Calculated properties

Within optB88-vdW//rev-vdW-DF2, the reaction Ru(CH2CHCHCH2)(PhEt)* → Ru(CH2CHCHCH)(PhEt)* + H* on Ru(10-15) precovered with 5.9 O per nm² (1.69 nm² cell, PhEt: ethylbenzene) (remark: the same calculation in rev-vdW-DF2 missed its lab check on clean surfaces' barriers; the layer rearranges into a higher form than its reference, and a lower one may exist; the search may have missed a lower arrangement of the layer; it binds differently on the clean surface) is found to have an energy of the transition state less that on the clean surface, both relative to the gas of 1.36 eV.